DFT results

Within HSE, K2MgZrSe2S2 in P2/m (remark: doubtful: it includes the strain energy of another functional's geometry) is found to have a mixing energy relative to K2MgZrS4 and K2MgZrSe4 in the P2/m structure of 2.852 meV per atom.